First-principles data

ordered Sn<sub>0.75</sub>Si<sub>0.25</sub>O<sub>2</sub> (C2/m), neutral Sn vacancy (site 2 of 2), vs. pure elements, 36 atoms/cell by MACE-MPA-0 (machine-learned potential) -> defect formation energy 10.35 eV
CdZn<sub>2</sub>Te<sub>3</sub> (P3m1), neutral Zn vacancy (site 2 of 2), vs. pure elements, 24 atoms/cell by DFT (PBE) -> defect formation energy 2.22 eV
zinc-blende GaAs (F-43m), (110) surface, 6.1 Å film by r2SCAN meta-GGA -> ionization potential 5.29 eV [experiment: ionisation energy 5.5 eV (zinc blende, single crystal, (110) face, cleaved in UHV)]
Nb<sub>3</sub>B<sub>2</sub> (P4/mbm), P on the B site, on 1 of 12 sublattice sites by DFT (PBE) -> near-Fermi-level density of states (DOS, window half-width ≈ 0.4 eV) 0.305 states/eV per atom
LaNi<sub>2</sub>Si<sub>2</sub> (I4/mmm), (1 0 0) slab, 4.1 Å thick by DFT (PBEsol) -> surface energy 1.61 J/m^2
TaWN<sub>2</sub> (Pmm2), neutral H at an interstitial site, 24-atom simulation cell by DFT (PBE) -> near-Fermi-level density of states (DOS, window half-width ≈ 0.4 eV) 0.402 states/eV per atom
SnGeSi (Ima2), (1 0 0) slab, slab thickness 4.1 Å, H-passivated by r2SCAN meta-GGA -> calculated VBM–CBM gap 2.06 eV
Cu<sub>2</sub>ScN<sub>2</sub>I (I-4m2), (1 0 0) slab, 8.1 Å thick by DFT (PBE) -> near-Fermi-level density of states (DOS, window half-width ≈ 0.2 eV) 0.452 states/eV per atom
Bi<sub>2</sub>Te<sub>3</sub> (bismuth(III) telluride), Sb on the Te site (6-fold site) in a sheet, on 1 of 21 sublattice sites by WC (remark: doubtful) -> total spin moment m<sub>s</sub> of the cell 0.083 μ_B, largest atomic spin magnetic moment 0.031 μ_B
Hf<sub>2</sub>Zr<sub>2</sub>AuCu (C2/m), (1 0 0) slab, 5.6 Å thick by DFT (PBEsol) -> electron work function 3.88 eV
ordered CuIn<sub>0.5</sub>Ga<sub>0.5</sub>O<sub>2</sub> (P-6m2), neutral O self-interstitial, vs. pure elements, 48 atoms/cell by r2SCAN+rVV10 (remark: doubtful: it includes the strain energy of another functional's geometry) -> defect formation energy -0.51 eV
Ti (titanium) (P6/mmm), (0001) slab, 12.1 Å thick by DFT (PBEsol) -> avg. NN distance r<sub>NN</sub> 2.630 Å, separation of the film's two opposite outermost atomic planes 10.89 Å, shortest interatomic distance d<sub>min</sub> 2.607 Å